Relaxed structures from a DFT study of interstitial F at the metastable form of the coincidence interface of C54 TiSi2(001) with N-terminated TiN(111)

They can include metastable forms and reference structures, such as a clean host or a free molecule. Learned potentials proposed many of the starting structures, and made any amorphous part.

A slab (N76Si80Ti97, net moment 1 μB), relaxed in r2SCAN with the first 59 atoms held:
253
Lattice="11.873 4.1324 0 2.3153 12.3972 0 0 0 33.23" pbc="T T F"
Ti 6.681 12.847 12.448
Ti 1.513 0.639 12.522
Ti 5.979 2.877 12.541
Ti 7.616 5.262 12.514
Ti 4.733 5.464 12.549
Ti 12.098 7.407 12.549
Ti 9.21 7.651 12.517
Ti 6.356 7.856 12.505
Ti 3.435 8.077 12.505
Ti 7.928 10.238 12.548
Ti 5.11 10.427 12.481
Ti 3.102 3.053 12.57
Ti 10.534 5.026 12.566
Ti 1.791 5.681 12.616
Ti 10.799 10.035 12.579
Ti 2.23 10.663 12.608
Ti 12.423 12.433 12.615
Ti 9.538 12.677 12.582
Ti 11.206 15.053 12.567
N 4.486 2.087 13.59
N 1.609 2.26 13.645
N 10.602 6.675 13.614
N 7.726 6.929 13.596
N 1.984 7.333 13.628
N 6.113 4.529 13.705
N 6.452 9.472 13.668
N 5.291 12.108 13.702
N 9.004 4.4 13.827
N 9.258 9.31 13.815
N 3.703 9.65 13.781
N 10.833 11.763 13.75
N 7.948 11.984 13.769
N 2.391 12.278 13.806
N 9.711 14.342 13.759
N 12.093 9.033 13.856
N 12.606 14.183 13.867
N 3.217 4.712 14.22
N 4.814 7.095 14.188
Si 4.128 8.533 15.147
Ti 4.155 11.219 15.131
Si 6.618 12.36 15.052
Ti 9.077 11.016 15.167
Si 8.97 5.514 15.3
Ti 6.744 7.011 15.324
Ti 11.276 15.274 15.314
Si 1.839 1.852 15.378
Ti 4.311 2.91 15.352
Si 6.627 4.293 15.409
Si 4.253 5.746 15.351
Ti 11.431 7.12 15.373
Si 9.136 8.355 15.383
Si 6.536 9.832 15.397
Si 11.361 12.067 15.446
Si 13.204 13.62 15.448
Si 9.004 14.188 15.393
Si 11.645 4.557 15.455
Ti 1.834 7.019 15.526
Si 11.561 9.672 15.485
Si 1.997 4.238 15.583
N 4.492 2.131 6.512
N 1.606 2.35 6.52
N 8.991 4.295 6.523
N 6.107 4.516 6.523
N 3.222 4.738 6.53
N 10.604 6.695 6.522
N 7.722 6.906 6.512
N 4.834 7.121 6.518
N 1.954 7.342 6.543
N 12.217 9.093 6.538
N 9.342 9.304 6.518
N 6.455 9.517 6.503
N 3.566 9.732 6.517
N 10.96 11.694 6.539
N 8.079 11.915 6.509
N 5.188 12.133 6.5
N 2.306 12.348 6.519
N 12.568 14.083 6.536
N 9.697 14.304 6.526
Ti 2.987 1.401 7.331
Ti 11.981 5.747 7.349
Ti 9.1 5.964 7.343
Ti 6.218 6.186 7.341
Ti 7.836 8.576 7.332
Ti 4.951 8.792 7.333
Ti 9.45 10.969 7.347
Ti 6.569 11.188 7.317
Ti 3.688 11.401 7.332
Ti 8.185 13.583 7.337
Ti 7.483 3.575 7.351
Ti 4.6 3.794 7.351
Ti 1.721 4.011 7.361
Ti 3.334 6.402 7.363
Ti 10.717 8.356 7.354
Ti 2.071 9.008 7.37
Ti 12.329 10.752 7.383
Ti 11.067 13.358 7.368
Ti 12.682 15.75 7.355
N 1.493 0.676 8.874
N 5.998 2.849 8.875
N 3.106 3.077 8.881
N 10.494 5.024 8.886
N 7.62 5.236 8.879
N 4.72 5.457 8.894
N 1.838 5.677 8.906
N 12.101 7.426 8.885
N 9.222 7.636 8.881
N 6.335 7.842 8.867
N 3.453 8.063 8.886
N 10.834 10.031 8.91
N 7.962 10.245 8.867
N 5.07 10.464 8.858
N 2.19 10.673 8.89
N 12.447 12.419 8.912
N 9.579 12.639 8.892
N 6.692 12.863 8.865
N 11.199 15.027 8.9
Ti 4.495 2.157 10.019
Ti 1.605 2.348 10.043
Ti 9 4.295 10.035
Ti 10.61 6.686 10.038
Ti 7.711 6.892 10.023
Ti 4.83 7.116 10.024
Ti 9.338 9.3 10.03
Ti 6.45 9.513 10.016
Ti 3.57 9.724 10.036
Ti 8.079 11.912 10.008
Ti 5.183 12.124 9.986
Ti 9.697 14.315 10.037
Ti 6.108 4.52 10.069
Ti 3.227 4.74 10.069
Ti 1.955 7.326 10.095
Ti 12.222 9.088 10.064
Ti 10.959 11.698 10.091
Ti 2.311 12.333 10.059
Ti 12.584 14.076 10.069
N 6.577 11.177 11.228
N 2.993 1.411 11.26
N 7.504 3.576 11.299
N 4.599 3.806 11.309
N 1.727 4.014 11.32
N 12.001 5.738 11.29
N 9.12 5.966 11.294
N 6.207 6.177 11.291
N 3.331 6.391 11.327
N 10.719 8.375 11.299
N 7.827 8.576 11.267
N 4.96 8.772 11.256
N 2.069 9.005 11.328
N 9.433 10.984 11.322
N 3.706 11.385 11.295
N 11.064 13.374 11.332
N 8.192 13.594 11.264
N 12.706 15.745 11.328
N 12.322 10.753 11.353
Ti 3.024 9.064 17.379
Ti 7.818 9.078 17.433
Si 7.79 11.817 17.415
Ti 10.169 13.208 17.438
Ti 5.48 13.251 17.376
Ti 5.462 4.987 17.497
Ti 10.213 4.959 17.456
Si 5.428 7.719 17.492
Si 10.202 10.434 17.524
Si 5.452 10.575 17.475
Si 3.005 11.784 17.465
Si 12.571 14.681 17.518
Si 0.789 2.268 17.614
Si 5.507 2.256 17.591
Si 3.117 3.582 17.603
Si 7.789 3.55 17.551
Si 3.149 6.329 17.563
Si 7.912 6.383 17.551
Si 10.187 7.665 17.573
Ti 12.632 9.086 17.643
Si 12.515 11.758 17.69
Ti 0.729 0.794 19.646
Si 10.154 3.596 19.629
Si 10.249 6.335 19.644
Si 5.524 6.386 19.647
Si 3.043 7.73 19.617
Si 7.8 7.709 19.633
Ti 5.451 9.116 19.611
Si 3.117 10.47 19.584
Si 7.846 10.498 19.583
Si 10.164 11.814 19.611
Si 5.379 11.858 19.596
Ti 7.794 13.202 19.646
Si 3.144 2.18 19.657
Si 0.714 3.543 19.729
Si 5.452 3.559 19.711
Ti 3.121 4.965 19.712
Ti 7.836 4.968 19.678
Ti 10.22 9.079 19.676
Si 12.627 10.476 19.746
Ti 12.546 13.256 19.664
Si 10.186 14.611 19.673
Ti 4.255 7.017 21.747
Si 8.964 9.769 21.741
Ti 6.593 11.144 21.737
Si 9.055 12.518 21.747
Ti 13.741 15.297 21.69
Ti 1.937 2.879 21.824
Si 9.078 4.284 21.773
Si 1.888 5.617 21.833
Si 6.602 5.633 21.843
Si 11.398 5.667 21.776
Ti 9.041 7.039 21.76
Si 1.917 8.437 21.77
Si 6.649 8.43 21.794
Si 11.41 8.43 21.846
Si 4.228 9.788 21.762
Ti 11.365 11.143 21.807
Si 4.267 12.56 21.798
Si 6.588 13.882 21.845
Si 11.333 13.881 21.829
Ti 6.682 2.893 21.891
Si 4.324 4.267 21.881
Si 11.489 4.247 23.774
Si 4.288 8.376 23.781
Si 9.082 5.603 23.905
Ti 1.941 7.081 23.913
Si 8.841 8.473 23.853
Si 6.692 9.795 23.905
Ti 9.062 11.074 23.898
Si 11.586 12.49 23.936
Si 8.69 13.613 23.858
Si 13.716 14.008 23.851
Ti 11.421 15.319 23.941
Si 1.848 1.497 23.989
Si 1.871 4.327 23.953
Si 4.294 5.697 23.952
Ti 6.662 7.061 23.989
Ti 11.319 7.075 23.988
Si 11.622 9.727 23.968
Ti 4.283 11.133 23.959
Si 6.577 12.43 23.978
Ti 4.291 2.898 24.088
Si 6.842 4.506 24.106
Si 10.06 12.724 25.639
Si 10.09 9.254 25.686
Ti 6.761 2.661 25.804
Si 2.991 8.866 25.755
Si 5.493 8.858 25.757
Ti 10.746 5.083 25.939
Si 9.064 7.038 25.873
Si 3.109 6.239 25.986
Ti 5.481 13.41 26.016
Ti 12.354 13.921 26
Si 0.965 2.336 26.118
Si 2.786 3.805 26.125
Ti 5.394 5.077 26.139
Si 8.759 3.813 26.487
Si 4.629 2.785 26.996

A slab (N76Si80Ti97, net moment 1.1 μB), relaxed in r2SCAN with the first 59 atoms held:
253
Lattice="11.873 4.1324 0 2.3153 12.3972 0 0 0 33.23" pbc="T T F"
Ti 6.681 12.847 12.448
Ti 1.513 0.639 12.522
Ti 5.979 2.877 12.541
Ti 7.616 5.262 12.514
Ti 4.733 5.464 12.549
Ti 12.098 7.407 12.549
Ti 9.21 7.651 12.517
Ti 6.356 7.856 12.505
Ti 3.435 8.077 12.505
Ti 7.928 10.238 12.548
Ti 5.11 10.427 12.481
Ti 3.102 3.053 12.57
Ti 10.534 5.026 12.566
Ti 1.791 5.681 12.616
Ti 10.799 10.035 12.579
Ti 2.23 10.663 12.608
Ti 12.423 12.433 12.615
Ti 9.538 12.677 12.582
Ti 11.206 15.053 12.567
N 4.486 2.087 13.59
N 1.609 2.26 13.645
N 10.602 6.675 13.614
N 7.726 6.929 13.596
N 1.984 7.333 13.628
N 6.113 4.529 13.705
N 6.452 9.472 13.668
N 5.291 12.108 13.702
N 9.004 4.4 13.827
N 9.258 9.31 13.815
N 3.703 9.65 13.781
N 10.833 11.763 13.75
N 7.948 11.984 13.769
N 2.391 12.278 13.806
N 9.711 14.342 13.759
N 12.093 9.033 13.856
N 12.606 14.183 13.867
N 3.217 4.712 14.22
N 4.814 7.095 14.188
Si 4.128 8.533 15.147
Ti 4.155 11.219 15.131
Si 6.618 12.36 15.052
Ti 9.077 11.016 15.167
Si 8.97 5.514 15.3
Ti 6.744 7.011 15.324
Ti 11.276 15.274 15.314
Si 1.839 1.852 15.378
Ti 4.311 2.91 15.352
Si 6.627 4.293 15.409
Si 4.253 5.746 15.351
Ti 11.431 7.12 15.373
Si 9.136 8.355 15.383
Si 6.536 9.832 15.397
Si 11.361 12.067 15.446
Si 13.204 13.62 15.448
Si 9.004 14.188 15.393
Si 11.645 4.557 15.455
Ti 1.834 7.019 15.526
Si 11.561 9.672 15.485
Si 1.997 4.238 15.583
N 4.492 2.131 6.512
N 1.606 2.35 6.52
N 8.991 4.295 6.523
N 6.107 4.516 6.523
N 3.222 4.738 6.53
N 10.604 6.695 6.522
N 7.722 6.906 6.512
N 4.834 7.121 6.518
N 1.954 7.342 6.543
N 12.217 9.093 6.538
N 9.342 9.304 6.518
N 6.456 9.517 6.503
N 3.566 9.732 6.517
N 10.96 11.694 6.539
N 8.079 11.915 6.509
N 5.188 12.133 6.5
N 2.306 12.348 6.519
N 12.568 14.083 6.536
N 9.697 14.304 6.526
Ti 2.987 1.401 7.331
Ti 11.981 5.747 7.349
Ti 9.1 5.964 7.343
Ti 6.218 6.186 7.341
Ti 7.836 8.576 7.332
Ti 4.951 8.792 7.332
Ti 9.45 10.969 7.347
Ti 6.569 11.188 7.317
Ti 3.688 11.401 7.332
Ti 8.185 13.583 7.337
Ti 7.484 3.576 7.351
Ti 4.6 3.795 7.351
Ti 1.721 4.011 7.361
Ti 3.334 6.402 7.363
Ti 10.717 8.356 7.354
Ti 2.071 9.008 7.37
Ti 12.329 10.752 7.383
Ti 11.067 13.358 7.368
Ti 12.682 15.75 7.355
N 1.493 0.676 8.874
N 5.998 2.849 8.876
N 3.105 3.077 8.881
N 10.494 5.024 8.886
N 7.62 5.236 8.879
N 4.72 5.457 8.894
N 1.838 5.677 8.906
N 12.101 7.426 8.885
N 9.222 7.637 8.881
N 6.335 7.842 8.867
N 3.453 8.063 8.886
N 10.834 10.031 8.91
N 7.962 10.245 8.867
N 5.07 10.464 8.858
N 2.19 10.673 8.889
N 12.447 12.419 8.912
N 9.579 12.639 8.891
N 6.693 12.863 8.865
N 11.199 15.027 8.9
Ti 4.495 2.157 10.019
Ti 1.605 2.348 10.043
Ti 9 4.295 10.035
Ti 10.61 6.686 10.038
Ti 7.711 6.892 10.023
Ti 4.83 7.116 10.023
Ti 9.339 9.3 10.03
Ti 6.451 9.513 10.016
Ti 3.571 9.724 10.036
Ti 8.079 11.912 10.008
Ti 5.182 12.124 9.986
Ti 9.698 14.315 10.037
Ti 6.108 4.52 10.07
Ti 3.228 4.74 10.069
Ti 1.955 7.326 10.095
Ti 12.222 9.089 10.064
Ti 10.96 11.697 10.091
Ti 2.312 12.333 10.059
Ti 12.584 14.076 10.069
N 6.578 11.177 11.228
N 2.993 1.411 11.26
N 7.504 3.576 11.299
N 4.599 3.806 11.309
N 1.727 4.014 11.32
N 12.001 5.738 11.29
N 9.12 5.966 11.294
N 6.206 6.177 11.291
N 3.331 6.391 11.327
N 10.719 8.375 11.299
N 7.827 8.576 11.267
N 4.96 8.772 11.256
N 2.069 9.005 11.328
N 9.433 10.984 11.322
N 3.706 11.385 11.295
N 11.064 13.375 11.332
N 8.193 13.594 11.264
N 12.706 15.745 11.328
N 12.322 10.753 11.353
Ti 3.021 9.063 17.383
Ti 7.815 9.073 17.427
Si 7.785 11.814 17.41
Ti 10.163 13.2 17.439
Ti 5.474 13.251 17.374
Si 7.786 3.538 17.548
Ti 5.461 4.985 17.49
Ti 10.212 4.954 17.459
Si 7.912 6.372 17.545
Si 5.423 7.717 17.484
Si 10.204 10.432 17.536
Si 5.45 10.573 17.468
Si 2.999 11.781 17.463
Si 12.567 14.67 17.524
Si 5.507 2.248 17.582
Si 0.788 2.271 17.619
Si 3.117 3.589 17.597
Si 3.146 6.329 17.566
Si 10.185 7.665 17.579
Ti 12.628 9.087 17.651
Si 12.508 11.763 17.696
Ti 0.727 0.788 19.646
Si 3.124 2.189 19.645
Si 10.16 3.585 19.633
Si 10.258 6.329 19.649
Si 5.513 6.38 19.631
Si 3.026 7.731 19.626
Si 7.823 7.702 19.62
Ti 5.443 9.112 19.597
Si 3.108 10.47 19.587
Si 7.861 10.493 19.569
Si 10.152 11.813 19.637
Si 5.381 11.853 19.579
Ti 7.801 13.202 19.641
Si 0.703 3.54 19.747
Si 5.443 3.558 19.684
Ti 3.107 4.969 19.71
Ti 7.839 4.955 19.668
Ti 10.217 9.079 19.699
Ti 12.545 13.246 19.688
Si 10.202 14.601 19.664
Si 12.6 10.482 19.76
Ti 4.25 7.012 21.739
Si 6.661 8.388 21.724
Si 4.216 9.784 21.746
Ti 6.594 11.128 21.695
Ti 13.745 15.287 21.702
Si 4.261 1.53 21.776
Ti 1.933 2.87 21.843
Ti 6.675 2.893 21.842
Si 9.085 4.271 21.766
Si 6.595 5.622 21.805
Si 1.873 5.663 21.838
Si 11.4 5.657 21.787
Ti 9.047 7.037 21.762
Si 1.903 8.411 21.825
Si 8.95 9.786 21.779
Ti 11.347 11.158 21.843
Si 4.274 12.531 21.796
Si 9.036 12.545 21.797
Si 4.317 4.267 21.856
Si 11.416 8.451 21.88
Si 11.306 13.859 21.852
Si 11.497 4.229 23.796
Si 4.276 8.392 23.761
Si 6.743 9.725 23.834
Si 6.557 12.447 23.768
Si 13.665 14.028 23.847
Si 1.753 4.35 23.904
Si 9.111 5.603 23.905
Si 4.397 5.698 23.875
Si 8.885 8.465 23.854
Si 8.627 13.748 23.928
Si 1.844 1.349 24.042
Si 6.86 4.439 24.002
Ti 1.966 7.053 24.041
Ti 6.678 7.065 23.95
Ti 11.343 7.083 24.002
Si 11.546 9.785 24.038
Ti 4.291 11.116 24.002
Ti 8.946 11.12 24.011
Si 11.57 12.454 24.034
Ti 11.388 15.309 23.952
Ti 4.167 2.952 24.062
Si 3.033 9.001 25.691
Si 9.992 12.894 25.692
Si 2.984 5.223 25.803
Si 5.538 8.73 25.801
Si 10.045 9.213 25.75
Si 1.789 2.888 25.948
Ti 10.825 5.181 25.909
Si 8.99 6.976 25.898
Si 6.473 10.942 25.894
Ti 5.902 13.395 25.928
Ti 6.591 2.806 25.959
Ti 5.68 5.308 26.007
Ti 12.341 14.02 26.009
Si 8.694 4.03 26.382
Si 4.243 3.325 26.737

A slab (N76Si80Ti97, net moment 1.1 μB), relaxed in r2SCAN with the first 59 atoms held:
253
Lattice="11.873 4.1324 0 2.3153 12.3972 0 0 0 33.23" pbc="T T F"
Ti 6.681 12.847 12.448
Ti 1.513 0.639 12.522
Ti 5.979 2.877 12.541
Ti 7.616 5.262 12.514
Ti 4.733 5.464 12.549
Ti 12.098 7.407 12.549
Ti 9.21 7.651 12.517
Ti 6.356 7.856 12.505
Ti 3.435 8.077 12.505
Ti 7.928 10.238 12.548
Ti 5.11 10.427 12.481
Ti 3.102 3.053 12.57
Ti 10.534 5.026 12.566
Ti 1.791 5.681 12.616
Ti 10.799 10.035 12.579
Ti 2.23 10.663 12.608
Ti 12.423 12.433 12.615
Ti 9.538 12.677 12.582
Ti 11.206 15.053 12.567
N 4.486 2.087 13.59
N 1.609 2.26 13.645
N 10.602 6.675 13.614
N 7.726 6.929 13.596
N 1.984 7.333 13.628
N 6.113 4.529 13.705
N 6.452 9.472 13.668
N 5.291 12.108 13.702
N 9.004 4.4 13.827
N 9.258 9.31 13.815
N 3.703 9.65 13.781
N 10.833 11.763 13.75
N 7.948 11.984 13.769
N 2.391 12.278 13.806
N 9.711 14.342 13.759
N 12.093 9.033 13.856
N 12.606 14.183 13.867
N 3.217 4.712 14.22
N 4.814 7.095 14.188
Si 4.128 8.533 15.147
Ti 4.155 11.219 15.131
Si 6.618 12.36 15.052
Ti 9.077 11.016 15.167
Si 8.97 5.514 15.3
Ti 6.744 7.011 15.324
Ti 11.276 15.274 15.314
Si 1.839 1.852 15.378
Ti 4.311 2.91 15.352
Si 6.627 4.293 15.409
Si 4.253 5.746 15.351
Ti 11.431 7.12 15.373
Si 9.136 8.355 15.383
Si 6.536 9.832 15.397
Si 11.361 12.067 15.446
Si 13.204 13.62 15.448
Si 9.004 14.188 15.393
Si 11.645 4.557 15.455
Ti 1.834 7.019 15.526
Si 11.561 9.672 15.485
Si 1.997 4.238 15.583
N 4.492 2.131 6.512
N 1.606 2.35 6.519
N 8.991 4.295 6.522
N 6.107 4.516 6.523
N 3.222 4.738 6.53
N 10.604 6.695 6.521
N 7.722 6.906 6.512
N 4.834 7.121 6.518
N 1.954 7.342 6.542
N 12.217 9.093 6.538
N 9.342 9.304 6.518
N 6.456 9.517 6.503
N 3.566 9.732 6.517
N 10.96 11.694 6.539
N 8.079 11.915 6.509
N 5.188 12.133 6.5
N 2.306 12.348 6.519
N 12.568 14.083 6.536
N 9.697 14.304 6.526
Ti 2.987 1.401 7.331
Ti 11.981 5.747 7.349
Ti 9.1 5.964 7.342
Ti 6.218 6.186 7.341
Ti 7.836 8.576 7.332
Ti 4.951 8.792 7.332
Ti 9.45 10.969 7.347
Ti 6.569 11.188 7.317
Ti 3.688 11.401 7.332
Ti 8.185 13.583 7.337
Ti 7.484 3.576 7.351
Ti 4.6 3.795 7.351
Ti 1.721 4.011 7.361
Ti 3.334 6.402 7.363
Ti 10.717 8.356 7.354
Ti 2.071 9.008 7.37
Ti 12.329 10.752 7.383
Ti 11.067 13.358 7.368
Ti 12.682 15.75 7.355
N 1.493 0.676 8.874
N 5.998 2.849 8.875
N 3.106 3.077 8.881
N 10.494 5.024 8.886
N 7.62 5.236 8.879
N 4.72 5.457 8.894
N 1.838 5.677 8.906
N 12.101 7.426 8.885
N 9.222 7.636 8.88
N 6.335 7.842 8.867
N 3.453 8.063 8.885
N 10.834 10.031 8.91
N 7.962 10.245 8.867
N 5.07 10.464 8.857
N 2.19 10.673 8.889
N 12.447 12.419 8.912
N 9.579 12.639 8.891
N 6.693 12.863 8.865
N 11.199 15.028 8.9
Ti 4.495 2.157 10.019
Ti 1.605 2.348 10.043
Ti 9 4.295 10.035
Ti 10.61 6.686 10.038
Ti 7.711 6.892 10.023
Ti 4.83 7.116 10.024
Ti 9.339 9.3 10.03
Ti 6.45 9.513 10.016
Ti 3.57 9.724 10.036
Ti 8.079 11.912 10.008
Ti 5.183 12.124 9.986
Ti 9.697 14.315 10.037
Ti 6.108 4.52 10.069
Ti 3.227 4.74 10.069
Ti 1.955 7.326 10.095
Ti 12.222 9.088 10.064
Ti 10.959 11.697 10.091
Ti 2.311 12.333 10.059
Ti 12.584 14.076 10.069
N 6.578 11.177 11.228
N 2.993 1.411 11.26
N 7.504 3.576 11.299
N 4.599 3.806 11.309
N 1.727 4.014 11.32
N 12.001 5.738 11.29
N 9.12 5.966 11.294
N 6.207 6.177 11.291
N 3.33 6.391 11.327
N 10.719 8.375 11.299
N 7.827 8.576 11.267
N 4.96 8.772 11.256
N 2.069 9.005 11.328
N 9.433 10.984 11.322
N 3.706 11.385 11.295
N 11.064 13.374 11.332
N 8.192 13.594 11.264
N 12.706 15.745 11.328
N 12.322 10.753 11.353
Ti 3.024 9.064 17.379
Ti 7.818 9.077 17.433
Si 7.789 11.817 17.415
Ti 10.169 13.207 17.439
Ti 5.479 13.251 17.376
Ti 5.461 4.987 17.497
Ti 10.212 4.959 17.455
Si 5.427 7.719 17.492
Si 10.202 10.434 17.524
Si 5.453 10.576 17.475
Si 3.005 11.785 17.465
Si 12.571 14.681 17.518
Si 0.788 2.268 17.614
Si 5.508 2.255 17.591
Si 7.789 3.55 17.551
Si 3.117 3.583 17.603
Si 3.149 6.329 17.564
Si 7.911 6.383 17.551
Si 10.187 7.665 17.573
Ti 12.632 9.087 17.643
Si 12.515 11.758 17.69
Ti 0.73 0.793 19.646
Si 10.155 3.595 19.628
Si 10.25 6.334 19.643
Si 5.525 6.385 19.648
Si 3.045 7.729 19.618
Si 7.801 7.707 19.633
Ti 5.452 9.116 19.611
Si 3.118 10.469 19.584
Si 7.847 10.498 19.583
Si 10.165 11.813 19.611
Si 5.38 11.857 19.596
Ti 7.795 13.202 19.646
Si 3.145 2.18 19.656
Si 0.714 3.543 19.729
Si 5.452 3.559 19.712
Ti 3.122 4.965 19.712
Ti 7.837 4.966 19.679
Ti 10.221 9.078 19.676
Si 12.628 10.475 19.747
Ti 12.548 13.255 19.664
Si 10.187 14.609 19.673
Ti 4.256 7.015 21.749
Si 8.964 9.767 21.741
Ti 6.593 11.143 21.737
Si 9.054 12.516 21.747
Ti 13.74 15.295 21.69
Ti 1.937 2.877 21.823
Si 9.079 4.281 21.773
Si 1.888 5.616 21.834
Si 6.603 5.632 21.844
Si 11.397 5.664 21.776
Ti 9.042 7.037 21.76
Si 1.916 8.435 21.772
Si 6.651 8.429 21.795
Si 11.411 8.428 21.846
Si 4.229 9.787 21.762
Ti 11.364 11.14 21.807
Si 4.268 12.558 21.797
Si 6.587 13.88 21.844
Si 11.333 13.879 21.828
Ti 6.682 2.89 21.891
Si 4.324 4.265 21.882
Si 11.488 4.243 23.775
Si 4.29 8.374 23.783
Si 9.082 5.597 23.904
Ti 1.943 7.079 23.915
Si 8.842 8.474 23.853
Si 6.692 9.794 23.906
Si 1.845 9.873 23.851
Ti 9.063 11.072 23.897
Si 11.589 12.488 23.935
Si 8.693 13.613 23.856
Ti 11.42 15.313 23.94
Si 1.845 1.496 23.988
Si 1.87 4.322 23.951
Si 4.293 5.693 23.955
Ti 6.666 7.058 23.99
Ti 11.316 7.073 23.987
Si 11.619 9.724 23.968
Ti 4.283 11.132 23.959
Si 6.578 12.428 23.98
Ti 4.289 2.894 24.088
Si 6.843 4.503 24.109
Si 10.062 12.724 25.637
Si 10.091 9.247 25.688
Ti 6.76 2.656 25.805
Si 2.993 8.865 25.756
Si 5.498 8.855 25.759
Ti 10.748 5.085 25.939
Si 9.053 7.031 25.869
Si 3.114 6.245 25.992
Ti 5.476 13.407 26.016
Ti 12.355 13.921 25.998
Si 0.966 2.339 26.117
Si 2.787 3.81 26.123
Ti 5.392 5.073 26.142
Si 8.755 3.822 26.479
Si 4.626 2.78 26.995
